DFT results

Calculations on Nb4Mn [I4/m, no. 87] (+3% biaxial strain in the (001) plane) with HSE06 yield a DOS within ~0.2 eV of EF of 0.690 states/eV per atom, a strain energy per atom of 24.35 meV per atom and a mean in-plane stress (negative in compression) of 7.758 GPa. Calculations on TiMoGe4 [C2/m, no. 12] with HSE06 yield a DOS within ~0.2 eV of EF of 0.272 states/eV per atom. Calculations on MgHfAg2 [Fm-3m, no. 225] with PBEsol yield a DOS within ~0.2 eV of EF of 0.480 states/eV per atom, an average Fermi velocity of 5.546 10⁵ m/s, a Hill shear modulus of 39.25 GPa, an isotropic Young's modulus in the Voigt–Reuss–Hill (VRH) scheme of 105.2 GPa, an elastic stiffness c11 of 133.1 GPa and an elastic stiffness c12 of 97.26 GPa. With optPBE-vdW, we obtain for SrLaAg2Pb2 [P-3m1, no. 164] a DOS within ~0.2 eV of EF of 0.500 states/eV per atom. Calculations on CaSc2Pd3 [P4/mmm, no. 123] with HSE06 yield a DOS within ~0.2 eV of EF of 0.490 states/eV per atom. Calculations on SrAg2GaGe [Imm2, no. 44] with PBEsol yield a DOS within ~0.2 eV of EF of 0.383 states/eV per atom, a Hill shear modulus of 23.66 GPa, an isotropic Young's modulus in the Voigt–Reuss–Hill (VRH) scheme of 63.50 GPa, a Poisson's ratio from the Hill-averaged bulk and shear moduli of 0.342, a polycrystalline longitudinal sound velocity of 3.751 km s⁻¹ and a S-wave velocity of the polycrystalline material of 1.839 km s⁻¹. Calculations on Au2CrO2 [P-3m1, no. 164] (+0.5% biaxial strain in the (0001) plane) with PBEsol (remark: doubtful) yield a DOS within ~0.2 eV of EF of 0.486 states/eV per atom. With r2SCAN+D3(BJ), we obtain for TaVW4Mo2 [P-4m2, no. 115] a DOS within ~0.2 eV of EF of 0.393 states/eV per atom. With WC, we obtain for Ti2WSi6 [C222, no. 21] a DOS within ~0.2 eV of EF of 0.276 states/eV per atom. Calculations on RuCo2Al3 [P4/mmm, no. 123] with HSE06 yield a DOS within ~0.2 eV of EF of 0.203 states/eV per atom. Calculations on ordered Sn0.375Si0.125Ge0.5 [Pmm2, no. 25] (at 3 GPa) with vdW-DF-cx yield a DOS within ~0.2 eV of EF of 0.048 states/eV per atom. With HSE06, we obtain for TaV3C4 [Pm-3m, no. 221] a DOS within ~0.2 eV of EF of 0.406 states/eV per atom. With PBEsol, we obtain for Al2ScZn [F-43m, no. 216] a DOS within ~0.2 eV of EF of 0.689 states/eV per atom, an isotropically averaged Drude plasma energy of 6.874 eV and a directionally averaged resistivity–mean free path product of 7.368 10⁻¹⁶ Ω m². With PBEsol, we obtain for BaPtSn3 [I4mm, no. 107] a DOS within ~0.2 eV of EF of 0.331 states/eV per atom. With LDA, we obtain for Pd2GaSi [P4/mmm, no. 123] a DOS within ~0.2 eV of EF of 0.310 states/eV per atom and an average Fermi velocity of 8.171 10⁵ m/s. With PBEsol, we obtain for MnRh2Al3 [P4/mmm, no. 123] (+0.75% biaxial strain in the (001) plane) a DOS within ~0.2 eV of EF of 0.479 states/eV per atom, a spin polarization near EF of -64.97 %, a largest atomic spin magnetic moment of 1.701 μ_B, a strain energy per atom of 1.586 meV per atom and a mean in-plane stress (negative in compression) of 2.310 GPa. Calculations on WMo2VC4 [Pmm2] with r2SCAN-L yield a DOS within ~0.2 eV of EF of 0.455 states/eV per atom. With vdW-DF-cx, we obtain for PtCoSi [P4/nmm, no. 129] a DOS within ~0.2 eV of EF of 0.783 states/eV per atom. Calculations on Mn2Fe2Ni [I4mm, no. 107] (-0.5% uniaxial strain along [001]) with HSE06 yield a DOS within ~0.2 eV of EF of 0.407 states/eV per atom, a spin polarization near EF of -39.75 %, a largest atomic spin magnetic moment of 4.249 μ_B and a uniaxial stress σ (positive in tension) of -0.294 GPa. Calculations on TiNiP [P-6m2] with LDA yield a DOS within ~0.2 eV of EF of 0.710 states/eV per atom and an average Fermi velocity of 3.174 10⁵ m/s. Calculations on Ca3Al4Ga2 [P-62m, no. 189] with PBEsol (remark: doubtful) yield a DOS within ~0.2 eV of EF of 0.382 states/eV per atom. Calculations on ordered NbAs0.25P0.75 [Pmm2, no. 25] (-3% biaxial strain in the (001) plane) with HSE06 yield a DOS within ~0.2 eV of EF of 0.111 states/eV per atom, a strain energy per atom of 35.81 meV per atom and a mean in-plane stress (negative in compression) of -12.01 GPa. Calculations on V3Ru [Cmcm, no. 63] with r2SCAN+rVV10 yield a DOS within ~0.2 eV of EF of 0.513 states/eV per atom. Calculations on Al5N4P [I-4m2, no. 119] with SCAN yield a DOS within ~0.2 eV of EF of 0.046 states/eV per atom. With HISS, we obtain for TiCuZn [P4mm, no. 99] (on the lattice of TiRhZn) a DOS within ~0.2 eV of EF of 0.312 states/eV per atom, a spin polarization near EF of -1.48 % and a largest atomic spin magnetic moment of 1.171 μ_B. With PBEsol, we obtain for ordered HfZr0.5Ti0.5Si [Fmm2, no. 42] a DOS within ~0.2 eV of EF of 0.487 states/eV per atom, a Hill shear modulus of 98.64 GPa, an isotropic Young's modulus in the Voigt–Reuss–Hill (VRH) scheme of 240.7 GPa, an isotropically averaged Drude plasma energy of 3.336 eV, a directionally averaged resistivity–mean free path product of 18.52 10⁻¹⁶ Ω m² and a Poisson's ratio from the Hill-averaged bulk and shear moduli of 0.220. With HSE06, we obtain for Ti4PAsBiSb [P2/m] a DOS within ~0.2 eV of EF of 0.380 states/eV per atom, a Hill shear modulus of 60.52 GPa, an isotropic Young's modulus in the Voigt–Reuss–Hill (VRH) scheme of 153.8 GPa, a Poisson's ratio from the Hill-averaged bulk and shear moduli of 0.271, a polycrystalline longitudinal sound velocity of 5.276 km s⁻¹ and a S-wave velocity of the polycrystalline material of 2.957 km s⁻¹. Calculations on ordered GaSb0.75As0.25 [P3m1, no. 156] with LDA yield a DOS within ~0.2 eV of EF of 0.039 states/eV per atom. Calculations on HfTi2SSe5 [P3m1, no. 156] with mBEEF yield a DOS within ~0.2 eV of EF of 0.116 states/eV per atom. Calculations on TaRuSi [Cmcm, no. 63] with mBEEF yield a DOS within ~0.2 eV of EF of 0.570 states/eV per atom. Calculations on WV3N4 [P3m1] with AM05 yield a DOS within ~0.2 eV of EF of 0.609 states/eV per atom. With PBEsol, we obtain for InZrCu4 [F-43m, no. 216] a DOS within ~0.2 eV of EF of 0.636 states/eV per atom, a Hill shear modulus of 44.25 GPa, an isotropic Young's modulus in the Voigt–Reuss–Hill (VRH) scheme of 120.4 GPa, an elastic stiffness c11 of 173.1 GPa, an elastic stiffness c12 of 129.1 GPa and an elastic stiffness c44 of 70.43 GPa.